First-principles data

Compound  System  Functional  Remark  Zn 2p core-level shift (CLS) from the mean Zn binding energy in the pristine film [eV]
amorphous InGaZnO4 of low density (4.75 g/cm³)  Zn atom (with a share of the trapped electrons; neighbours O at 1.95, 2.04 and 2.04 Å; nearest metal Ga at 2.55 Å; 1.67 Å from the defect) at an O vacancy (charge 0; the missing O was bonded to 1 Ga and 2 Zn; nearest metals Ga at 1.5 Å, Zn at 1.7 Å, Zn at 2.8 Å, In at 3.1 Å and Ga at 3.6 Å)  LAK ΔSCF on r2SCAN geometries  not checked against measurements; a learned potential made the glass  0.04